CaSnO2 (space group Pmmn, orthorhombic) by r2SCAN+rVV10 → formation energy per atom -2.3 eV/atom
Cu9In2Ge (space group I4/mmm, tetragonal), I4/mmm order with 67% unlike pairs by GGA-PBEsol → formation energy per atom 0.0 eV/atom
Ba2BiI (space group P4/mmm, tetragonal) by DFT-LDA (remark: doubtful: it includes the strain energy of another functional's geometry) → formation energy per atom -1.4 eV/atom
orpiment (As2S3) (space group P2_1/c, monoclinic) by r2SCAN+D3(BJ) → formation energy per atom -0.2 eV/atom; vs experiment: formation enthalpy = -85.8 kJ/mol (α, orpiment, 298.15 K)
Rh3Co4Ni (space group Pm, monoclinic) by MACE-MPA-0 (machine-learned potential) → formation energy per atom 0.1 eV/atom
In7P6Sb (space group R3m, rhombohedral) by r2SCAN meta-GGA → formation energy per atom -0.3 eV/atom
TaWIr6 (space group P-6m2, hexagonal) by HSE06 hybrid DFT (remark: doubtful: it includes the strain energy of another functional's geometry) → formation energy per atom -0.6 eV/atom
Cs2PdF3Br (space group Amm2, orthorhombic) by r2SCAN meta-GGA → formation energy per atom -2.2 eV/atom
Cr2BiTe6 (space group P-31m, trigonal) by DFT-LDA → formation energy per atom -0.1 eV/atom
ZnIn2GeO6 (space group P-6m2) by DFT-LDA → formation energy per atom -1.7 eV/atom
U2PtC2 (space group I4/mmm) by MACE-MPA-0 (machine-learned potential) → formation energy per atom -0.4 eV/atom
La2ScAg (space group I4/mmm) by PET-OMat-S (machine-learned potential) → formation energy per atom -0.1 eV/atom